Computed values

MACE-MPA-0 (machine-learned potential) gives Pb₂TiSnO₆ (I4mm) a lowest ω_opt(Γ) (< 0 if imaginary) of -73.72 cm-1.

PET-OMat-S (machine-learned potential) gives ordered Ta₀.₇₅Nb₀.₂₅Ge (Pmmm) a lowest ω_opt(Γ) (< 0 if imaginary) of -76.47 cm-1.

PET-OMat-S (machine-learned potential) gives Sr3ReH7 (P63/mmc) a lowest ω_opt(Γ) (< 0 if imaginary) of -143.8 cm-1.

PET-OMat-S (machine-learned potential) gives ordered GeS₀.₅Se₀.₅ (P4/mmm) a lowest ω_opt(Γ) (< 0 if imaginary) of -140.4 cm-1.

PBE+D3 gives KMgH3 (Pm-3m) (+0.75% biaxial strain in the (001) plane) a lowest ω_opt(Γ) (< 0 if imaginary) of 177.5 cm-1.

r2SCAN+D3(BJ) gives W₂MoS₆ (P3m1) ((0001)-plane biaxial strain: +3%, cell clamped out of plane) a lowest ω_opt(Γ) (< 0 if imaginary) of 19.73 cm-1.

PET-MAD-S 1.6 (machine-learned potential) gives Pb₃Si₃N₈ (R3̄m) a lowest ω_opt(Γ) (< 0 if imaginary) of 41.24 cm-1.

GFN1-xTB (tight binding) gives Ge7C (P-43m) a lowest ω_opt(Γ) (< 0 if imaginary) of 69.69 cm-1.